Computed values

the gas-phase reaction Ge(NEtMe)4 → GeH(NEtMe)3 + MeN=CHMe was studied in PBE0-D3(BJ), where its modulus of the imaginary harmonic frequency of the transition structure equals 845 cm^-1, its length of the C-H bond being cleaved at the first-order saddle point equals 1.478 angstrom, its length of the Ge-N bond being cleaved at the first-order saddle point equals 2.256 angstrom and its transition-state Ge-H bond length (bond being formed) equals 1.781 angstrom.
Within harmonic transition-state theory on rev-vdW-DF2, the reaction Mo(CH2CHCH2)Cp(CO)2* + O* → Mo(CH2CHCH)Cp(CO)2* + OH* on Mo(110) (remark: this method missed its lab check on barriers) is found to have a lg(k_f/s⁻¹) at 200 °C, site-normalised, unit coverages of -3.8, a lg(k_f/s⁻¹) at 300 °C, site-normalised, unit coverages of -0.8, a lg(k_f/s⁻¹) at 400 °C, site-normalised, unit coverages of 1.2 and a log10 of the reverse rate constant in s⁻¹ at 300 °C, per site at unit coverages of -1.1.
The reaction Si-CH3 + H2O → Si-OH + CH4 of one molecule with one Si-CH3 bond in low-k organosilicate glass (SiCOH) with a 1:1 CH3:Si ratio (Si22C22O33H66 supercell) (site selected as typical, Si–C distance 1.84 Å, first shell of 3 O and 1 C for the attacked Si, 3 H and 1 Si for the leaving C, Si–C–neighbor angles 109°, 112°, 112°) was studied in r2SCAN+rVV10 (remark: the glass is a bond-switching model), where its ΔZPE of the pre-reaction complex (vs. free molecule + bare glass) equals 0.11 eV, its ZPE correction to the TS energy (relative to the gas-phase molecule and the empty glass) equals -0.02 eV and its zero-point energy correction to the energy of reaction (from the gas-phase molecule and the empty glass, with the by-product released as free gas) equals 0.03 eV.
Chlorine in an interstitial position in α-gallium mononitride (μ_i = μ_i(pure element) for every species) was studied in rev-vdW-DF2 with HSE06 band edges (remark: a lower state may be missing; not checked against measurements), where its defect formation energy with E_F halfway between the VBM and CBM equals 5.75 eV and its most stable charge state with the Fermi level at midgap equals 1 e.
the Al adatom on Au-terminated fluorite AuAl2(100) (ideal cut, lowest-energy termination) was studied in r²SCAN (remark: not checked against measurements; its lowest form is 2 × Al vacancy plus 3 × Al adatom; this ideal face wouldn't be stable in equilibrium), where its effective formation energy for the stoichiometric composition of the bulk at 300 °C, relative to that bulk equals -1.17 eV.
An ordered monolayer of the alkene C12H7F17 (Si-H* + R-CH=CH2 → Si-CH2CH2R*, R = 1H,1H,2H,2H-perfluorodecyl) on Si(111), with one H on each top Si atom (3.13 molecules per nm², 2 per cell) was studied in rev-vdW-DF2 (remark: this kind of calculation missed its lab check; such tilts were far too large), where its average tilt of the tails away from the perpendicular to the surface equals 38 degrees.
Within PBE0-D3(BJ)/SMD//B3LYP-D4 with 12 explicit outer waters, the reaction [Pd(H2O)4]²⁺ + C6H4N3⁻ ⇌ [Pd(C6H4N3)(H2O)3]⁺ + H2O in aqueous solution (ligand, in any protonation state: benzotriazole) (remark: the same calculation in ωB97M-V/SMD missed its lab check; the method's mean absolute error on like measurements is 2.2 log units; a structure keeps a stray imaginary mode) is found to have a base-10 logarithm of the binding constant K at 25 °C of 13.0.
Palladium in an interstitial position in h-boron nitride in P63/mmc was studied in r2SCAN+rVV10, where its distance between Pd and its nearest neighbor N in the +2 charge state equals 2.35 angstrom, its distance between Pd and its nearest neighbor N in the +1 charge state equals 2.15 angstrom, its distance between Pd and its nearest neighbor B in the 0 charge state equals 2.16 angstrom and its distance between Pd and its nearest neighbor B in the -2 charge state equals 2.15 angstrom.